We ran r2SCAN with HSE06 band edges on Se vacancy in ZnAlPSe (R3m) (remark: further charges may be stable) and found that its zero phonon line (electron capture at charge +2) is 1.51 eV, its relaxation energy (electron capture at charge +2) is 0.61 eV, its mean phonon energy (electron capture at charge +2) is 15 meV, its lower bound on the Huang Rhys factor (electron capture at charge +2) is 40.7, its classical barrier to nonradiative capture (electron capture at charge +2) is 0.33 eV and its emission peak if radiative (electron capture at charge +2) is 0.90 eV.
We ran r2SCAN+rVV10 with HSE06 band edges on the Te vacancy in NaCl-type BaTe (remark: further charges may be stable) and found that its zero phonon line (electron capture at charge +2) is 1.16 eV, its relaxation energy (electron capture at charge +2) is 0.36 eV, its mean phonon energy (electron capture at charge +2) is 11 meV, its lower bound on the Huang Rhys factor (electron capture at charge +2) is 32.1, its classical barrier to nonradiative capture (electron capture at charge +2) is 0.44 eV and its emission peak if radiative (electron capture at charge +2) is 0.79 eV.